Computed values

| compound | space group | functional | computed smallest direct gap from G0W0 with spin-orbit coupling [eV] | computed difference between the direct and fundamental band gaps (G0W0+SOC) [eV] |
|---|---|---|---|---|
| MgCdTi2O6 | R3 | G0W0@r2SCAN (with r2SCAN's spin-orbit coupling added) | 5.42 | 0.17 |
| chalcopyrite ZnGeP$_2$ | - | G0W0@r2SCAN (with r2SCAN's spin-orbit coupling added) | 2.10 | 0.11 |
| scheelite-type VScO$_4$ | - | G0W0@r2SCAN | 4.11 | 0.00 |
| Mg$_5$Te$_4$Se | #156 | G0W0@r2SCAN (with r2SCAN's spin-orbit coupling added) | 3.35 | 0.00 |